Calculated properties

r²SCAN+rVV10 predicts that Cu4Bi2O (C2/m) has an E_f of -0.23 eV/atom. DFT (r2SCAN) predicts that AlMo₃O₆ (R32) has an E_f of -2.22 eV/atom.